First-principles data

Formula & Space group & Case & Theory & Result \\
\hline
Sr₂AgO₄ & I4/mmm, no. 139 & - & LDA & lowest optical phonon at the zone centre (negative if imaginary) 96.00 cm⁻¹ \\
PdPt₂Sb₂ & R3̄m, no. 166 & +1% uniaxial strain along [1-100] & PBEsol & lowest optical phonon at the zone centre (negative if imaginary) 73.40 cm⁻¹ \\
NiIn₂SnBi & P3m1, no. 156 & - & PET-OMat-S (machine-learned potential) & lowest optical phonon at the zone centre (negative if imaginary) 49.69 cm⁻¹ \\
RhPt2Ga2 & P-3m1 & - & SevenNet-l3i5 (machine-learned potential) & lowest optical phonon at the zone centre (negative if imaginary) 72.06 cm⁻¹ \\
ordered In₀.₂₅Ga₀.₅Al₀.₂₅P & P3m1, no. 156 & on the lattice of InGa2AlAs4 & PBEsol & lowest optical phonon at the zone centre (negative if imaginary) 55.13 cm⁻¹ \\
Sn₇STe₆ & R3̄m, no. 166 & - & PET-OMAD-S (machine-learned potential) & lowest optical phonon at the zone centre (negative if imaginary) 18.76 cm⁻¹ \\
ScZnAlO₄ & R3m, no. 160 & - & PBEsol & lowest optical phonon at the zone centre (negative if imaginary) 106.7 cm⁻¹; mean electronic relative permittivity 4.096; long-wavelength refractive index (mean over directions) 2.024; birefringence (extraordinary less ordinary index) -0.057 \\
ordered Ga₀.₅Al₁.₅NP & Cmm2, no. 35 & - & PBEsol & lowest optical phonon at the zone centre (negative if imaginary) 144.5 cm⁻¹ \\
ScWF₆ & Fm3̄m, no. 225 & - & r2SCAN & lowest optical phonon at the zone centre (negative if imaginary) 50.28 cm⁻¹ \\
C40 vanadium disilicide & P6₂22, no. 180 & +2% biaxial strain in the (11-20) plane, other dimensions held & HSE06 & lowest optical phonon at the zone centre (negative if imaginary) 167.2 cm⁻¹ \\
Zn2As2O7 & C2/m & at 15 GPa & PBEsol0 & lowest optical phonon at the zone centre (negative if imaginary) -123.5 cm⁻¹ \\
BaO3 & Aea2 & at 10 GPa & HSE06 & lowest optical phonon at the zone centre (negative if imaginary) -50.69 cm⁻¹ \\
Cs₂SrCdCl₆ & Fm3̄m, no. 225 & - & PET-MAD-S 1.6+D3(BJ) (machine-learned potential) & lowest optical phonon at the zone centre (negative if imaginary) -59.71 cm⁻¹ \\
Pt5Au & P4/mmm & +2.4% biaxial strain in the (001) plane & EAM (force field) & lowest optical phonon at the zone centre (negative if imaginary) 52.00 cm⁻¹ \\
CrCo₂Al & Fm3̄m, no. 225 & +2% biaxial strain in the (001) plane & r2SCAN & lowest optical phonon at the zone centre (negative if imaginary) 232.6 cm⁻¹ \\
Ag2CdSiSe3Te & Cm & -3% biaxial strain in the (100) plane & PBEsol & lowest optical phonon at the zone centre (negative if imaginary) 11.83 cm⁻¹ \\
CuGaS2 & R-3m & - & MACE-MPA-0 (machine-learned potential) & lowest optical phonon at the zone centre (negative if imaginary) 74.31 cm⁻¹ \\
Pt2CuIn & Pmmm & - & PET-OMat-S (machine-learned potential) & lowest optical phonon at the zone centre (negative if imaginary) 78.95 cm⁻¹ \\
ordered Si₀.₅Ge₀.₁₂₅Sn₀.₃₇₅ & P2, no. 3 & +2.4% uniaxial strain along [001] & PET-MAD-S 1.6 (machine-learned potential) & lowest optical phonon at the zone centre (negative if imaginary) 62.26 cm⁻¹ \\
La2PtPdP2 & P-6m2 & - & BLYP & lowest optical phonon at the zone centre (negative if imaginary) 36.91 cm⁻¹ \\
Pt₃Cd₂Cu & P3̄m1, no. 164 & - & PET-OMAD-S (machine-learned potential) & lowest optical phonon at the zone centre (negative if imaginary) 40.56 cm⁻¹ \\
ordered In₀.₅Ga₀.₅P₀.₇₅Sb₀.₂₅ & R3m, no. 160 & - & r2SCAN & lowest optical phonon at the zone centre (negative if imaginary) 43.69 cm⁻¹ \\
CaCu₂Sn₂ & C2/m, no. 12 & on the lattice of SrCu2Sn2 & r2SCAN & lowest optical phonon at the zone centre (negative if imaginary) 88.46 cm⁻¹ \\
PdCu4 & I4/m & +2.25% uniaxial strain along [001] & r2SCAN & lowest optical phonon at the zone centre (negative if imaginary) 144.7 cm⁻¹ \\
In₂CoNiSb₂ & R3m, no. 160 & +0.5% biaxial strain in the (10-10) plane & r2SCAN & lowest optical phonon at the zone centre (negative if imaginary) 76.34 cm⁻¹ \\
WNbS₃Te & P3m1, no. 156 & - & rVV10 & lowest optical phonon at the zone centre (negative if imaginary) 24.81 cm⁻¹ \\
Cd₅HgS₅Se & P3m1, no. 156 & - & PBEsol & lowest optical phonon at the zone centre (negative if imaginary) 19.02 cm⁻¹; mean lattice thermal conductivity at 300 K 2.850 W/(m K); lattice thermal conductivity across the c axis at 300 K 3.528 W/(m K); mean lattice thermal conductivity at 300 K with a single isotope of each element 2.932 W/(m K) \\
Mg₂SnZn₂Te₅ & Imm2, no. 44 & - & MACE-MPA-0 (machine-learned potential) & lowest optical phonon at the zone centre (negative if imaginary) 16.93 cm⁻¹ \\
La2LuScO6 & P-6m2 & - & PBEsol & lowest optical phonon at the zone centre (negative if imaginary) 85.89 cm⁻¹; mean electronic relative permittivity 3.895; long-wavelength refractive index (mean over directions) 1.974; birefringence (extraordinary less ordinary index) 0.283 \\
ZnN₂F₂ & C2/m, no. 12 & - & HSE06+D3(BJ) & lowest optical phonon at the zone centre (negative if imaginary) 47.70 cm⁻¹ \\
Ca₂RhLiN & P4/mmm, no. 123 & - & PBEsol & lowest optical phonon at the zone centre (negative if imaginary) 58.48 cm⁻¹ \\
ζ′-Au₅Sn & - & +1.5% uniaxial strain along [0001], other dimensions held & r2SCAN & lowest optical phonon at the zone centre (negative if imaginary) 29.08 cm⁻¹ \\